Simulation summary

clean InAs(110) surface, reaction AsH3(g) → AsH2* + H* (dissociative adsorption; AsH2 goes to the In atom and H to the As atom) at two bonded surface atoms (bare In and bare As), slab model with a 1.57 nm² lateral cell by r2SCAN+rVV10 => Bader charge of the reacting In atom at the transition state 0.79 e, Bader charge of the reacting H atom at the transition state 0.00 e
adsorbate-free InP(110), etch step Br2(g) → Br (on 1 In) + Br (on 1 P) (Br2 breaking its Br-Br bond), periodic surface cell, 1.47 nm² in area by r2SCAN+rVV10 (remark: the saddle may be that of another motion) => Bader charge of the reacting In atom at the transition state 0.95 e